zinc-blende aluminum arsenide, I_As center
functional: HSE06
remark: a further charge may be stable
maximum stable charge state: 2 e
lowest thermodynamically stable charge state: 0.00 e